Computed values

[transition-state theory on rev-vdW-DF2//r2SCAN+rVV10] amorphous SiO2 surface bearing 4.1 OH groups per nm², tetrakis(tert-butoxo)hafnium adsorbed on a full inhibitor layer of bis(dimethylamino)dimethylsilane (bound by SiMe2(NMe2)2 + H* → SiC4H12N* + C2H7N; 2.1 per nm²), cell footprint 1.45 nm², gas pressure set to 10 Pa (remark: not checked against measurements; crowded by its periodic images; one patch of a glass that a learned potential made; the slab has a lower form; with estimated vibrations): log10 of the fractional coverage of physisorbed or chemisorbed intact molecules in equilibrium with the gas at 250 °C, not counting reactions = -9.6